Calculated properties

| Compound | System | Method | Remark | Result |
|---|---|---|---|---|
| a-HfO<sub>2</sub>/1L-WSe<sub>2</sub> heterostructure | Se atom (bonded to 3 W at 2.51 to 2.52 Å; 3.1 Å from the defect's centre; 1.6 Å into the monolayer WSe2 from the interface) at an O dangling bond (backed by two Hf) with F in place of the O (charge 0; 1.4 Å into the amorphous HfO2 from the interface) in a stack | HSE06 ΔSCF on HSE06+D3(BJ) geometries | atoms' shifts narrowly missed their lab check; one small model of the interface | XPS binding-energy shift of Se 3d from the same atom's defect-free value -0.21 eV |
| ZnSe | zinc vacancy complexed with selenium-site chlorine (VZn–ClSe), charge -1, atom: Se with 3 Zn at 2.38 to 2.40 Å, 2.3 Å from the defect | PBEsol ΔSCF on r2SCAN geometries | such values missed their lab check, which had only other elements | Se 3d core-level binding energy shift from the defect-free crystal -0.96 eV |